Calculated properties

With PBE, we obtain for Ga3AlN4 (space group Cm) (+3% biaxial strain in the (100) plane, other dimensions held) a m_h* (harmonic average over directions) of 0.418 m0, an E_strained − E_unstrained of 26.58 meV atom⁻¹ and a direction-averaged in-plane stress σ_ip (positive for tension) of 11.71 GPa.

With PBEsol, we obtain for orthorhombic NbPO5 (space group Pnma) (+2% uniaxial strain along [100]) (remark: doubtful) a m_h* (harmonic average over directions) of 1.866 m0.

Calculations on cubic diamond (C) with SCC-DFTB (tight binding) yield a m_h* (harmonic average over directions) of 0.438 m0. Measurements on it find a hole mass of 1.1 m_e (diamond, single crystal, 1e+16 carriers per cm³, 300 K, type IIb, p-type, optical).

With PW91, we obtain for B1 N2 Sc1 (space group No. 115) a m_h* (harmonic average over directions) of 1.313 m0.

With PBE, we obtain for O3 P1 Sn1 (space group No. 14) a m_h* (harmonic average over directions) of 1.237 m0.

Calculations on Ge1 Hf1 Nb2 O8 (space group No. 8) with PBE (remark: doubtful) yield a m_h* (harmonic average over directions) of 2.911 m0.

With PBEsol, we obtain for Al2 Ba3 Hf1 O8 (space group No. 8) a m_h* (harmonic average over directions) of 1.815 m0.

With PBEsol, we obtain for F4 Mn1 Ni1 (space group No. 65) (-2% biaxial strain in the (001) plane) (remark: doubtful) a m_h* (harmonic average over directions) of 2.543 m0.

With PBEsol, we obtain for Cd4 Mg1 S4 Se1 (space group No. 160) a m_h* (harmonic average over directions) of 0.359 m0.

With r2SCAN, we obtain for Cr2 S4 Zn1 (space group No. 227) (on the lattice of CdCr2S4) a m_h* (harmonic average over directions) of 4.216 m0 and a maximum spin magnetic moment on a single atom of 2.858 Bohr magnetons.

With PBE, we obtain for marcasite FeS2 (space group Pnnm) (remark: doubtful) a m_h* (harmonic average over directions) of 0.868 m0.

With PBEsol, we obtain for ordered Ge₀.₅Si₂.₅N₄ (space group No. 82) (-1% biaxial strain in the (110) plane) (remark: doubtful) a m_h* (harmonic average over directions) of 1.327 m0.